Compound, Symmetry, Theory, Result
C₁₂H₁₆O₂, P2₁/c, r²SCAN+rVV10 shifted to the HSE06 gap, long-wavelength refractive index 1.65; clamped-ion dielectric permittivity ε(∞) 2.72; index of refraction at 589 nm 1.67; long-wavelength Δn 0.098; birefringence Δn at 589 nm 0.104; Abbe number 60
K3SmSi2O7, P63/mcm, r²SCAN shifted to the HSE06 gap, long-wavelength refractive index 1.61; clamped-ion dielectric permittivity ε(∞) 2.59; index of refraction at 589 nm 1.62; long-wavelength Δn 0.002; birefringence Δn at 589 nm 0.003; Abbe number 58
Cs2AlHF4, P4/mmm, r²SCAN shifted to the HSE06 gap, long-wavelength refractive index 1.48; clamped-ion dielectric permittivity ε(∞) 2.18; index of refraction at 589 nm 1.49; long-wavelength Δn 0.043; birefringence Δn at 589 nm 0.046; Abbe number 67
C30H22N6, P-1, r²SCAN+rVV10 shifted to the HSE06 gap, long-wavelength refractive index 1.88; clamped-ion dielectric permittivity ε(∞) 3.54; index of refraction at 589 nm 1.88; long-wavelength Δn 0.331; birefringence Δn at 589 nm 0.398; direct absorption edge (α = 1 μm⁻¹) 1.63 eV
CaCuPuS₃, Cmcm, r²SCAN shifted to the HSE06 gap, long-wavelength refractive index 2.60; clamped-ion dielectric permittivity ε(∞) 6.75; index of refraction at 589 nm 2.90; long-wavelength Δn 0.233; birefringence Δn at 589 nm 0.672; direct absorption edge (α = 1 μm⁻¹) 1.81 eV
Li3Ba2TaN4, C2/c, r²SCAN shifted to the HSE06 gap, long-wavelength refractive index 2.30; clamped-ion dielectric permittivity ε(∞) 5.30; index of refraction at 589 nm 2.41; long-wavelength Δn 0.041; birefringence Δn at 589 nm 0.050; Abbe number 15
Rb2NiAuBr6, I4/mmm, r²SCAN+U+rVV10 shifted to the HSE06 gap, long-wavelength refractive index 2.48; clamped-ion dielectric permittivity ε(∞) 6.15; index of refraction at 589 nm 2.56; long-wavelength Δn 0.474; birefringence Δn at 589 nm 0.425; direct absorption edge (α = 1 μm⁻¹) 1.50 eV
Rb₂PbHgF₆, Fm3̄m, r²SCAN shifted to the HSE06 gap, long-wavelength refractive index 1.65; clamped-ion dielectric permittivity ε(∞) 2.73; index of refraction at 589 nm 1.70; Abbe number 19; direct absorption edge (α = 1 μm⁻¹) 4.17 eV; computed absorption onset energy minus bandgap 0.82 eV
WBr₂Cl₂, C2/m, r²SCAN+U+rVV10 shifted to the HSE06 gap, long-wavelength refractive index 2.26; clamped-ion dielectric permittivity ε(∞) 5.13; index of refraction at 589 nm 2.56; long-wavelength Δn 0.235; birefringence Δn at 589 nm 0.577; direct absorption edge (α = 1 μm⁻¹) 1.43 eV
NaBa3TaO6, R-3c, r²SCAN shifted to the HSE06 gap, long-wavelength refractive index 1.94; clamped-ion dielectric permittivity ε(∞) 3.75; index of refraction at 589 nm 1.98; long-wavelength Δn 0.010; birefringence Δn at 589 nm 0.009; Abbe number 35
CsCuCdO₂, P2/c, r²SCAN shifted to the HSE06 gap, long-wavelength refractive index 2.01; clamped-ion dielectric permittivity ε(∞) 4.02; index of refraction at 589 nm 2.09; long-wavelength Δn 0.147; birefringence Δn at 589 nm 0.185; Abbe number 15
IrH₂Cl₆, C2/c, r²SCAN+rVV10 shifted to the HSE06 gap, long-wavelength refractive index 2.09; clamped-ion dielectric permittivity ε(∞) 4.35; index of refraction at 589 nm 2.13; long-wavelength Δn 0.237; birefringence Δn at 589 nm 0.673; direct absorption edge (α = 1 μm⁻¹) 1.44 eV
HgV₂(P₂O₇)₂, P1̄, r²SCAN+U shifted to the HSE06 gap, long-wavelength refractive index 1.77; clamped-ion dielectric permittivity ε(∞) 3.13; index of refraction at 589 nm 1.81; long-wavelength Δn 0.085; birefringence Δn at 589 nm 0.097; direct absorption edge (α = 1 μm⁻¹) 2.73 eV
Ba₄PbTi₃O₁₂, Im3̄m, r²SCAN shifted to the HSE06 gap, long-wavelength refractive index 2.25; clamped-ion dielectric permittivity ε(∞) 5.06; index of refraction at 589 nm 2.34; Abbe number 18; direct absorption edge (α = 1 μm⁻¹) 3.56 eV; computed absorption onset energy minus bandgap 0.62 eV
C₁₀H₁₂N₄O₅, P1̄, r²SCAN+rVV10 shifted to the HSE06 gap, long-wavelength refractive index 1.70; clamped-ion dielectric permittivity ε(∞) 2.91; index of refraction at 589 nm 1.73; long-wavelength Δn 0.133; birefringence Δn at 589 nm 0.142; Abbe number 39
Fe₃Te₂Se, Cmm2, r²SCAN+rVV10 shifted to the HSE06 gap, long-wavelength refractive index 3.30; clamped-ion dielectric permittivity ε(∞) 10.9; index of refraction at 589 nm 4.61; long-wavelength Δn 0.717; birefringence Δn at 589 nm 2.442; direct absorption edge (α = 1 μm⁻¹) 1.37 eV